{"formula": "monoclinic Mn2TiS6", "sg": "C2/m, No. 12", "case": "two-dimensional crystal, 1 ML", "xc": "TM", "remark": "doubtful: it includes the strain energy of another functional's geometry", "formation energy per atom [eV per atom]": -0.90}
{"formula": "orthorhombic Al4PtNiCo10", "sg": "Imm2, No. 44", "xc": "DFT (r2SCAN)", "remark": "doubtful: it includes the strain energy of another functional's geometry", "formation energy per atom [eV per atom]": -0.21}
{"formula": "In2AlSb3", "sg": "Cmc21", "xc": "DFT (r2SCAN)", "remark": "doubtful: it includes the strain energy of another functional's geometry", "formation energy per atom [eV per atom]": 0.01}
{"formula": "hexagonal In2Pt4LaCa", "sg": "P-6m2, No. 187", "xc": "r2SCAN+SOC", "remark": "doubtful: it includes the strain energy of another functional's geometry", "formation energy per atom [eV per atom]": -0.88}